First-principles data

r2SCAN+D3(BJ) gives YSi2TaO8 (space group I-4m2) a lowest optical-branch frequency at the BZ center (negative for an imaginary mode) of 116.7 cm⁻¹, an average ε_∞ of 3.869, a n_∞ (orientational average) of 1.967 and an extraordinary minus ordinary refractive index of 0.081.

PET-OMat-S (machine-learned potential) gives PdPt₂Y (space group #123) a bulk modulus K of 152 GPa.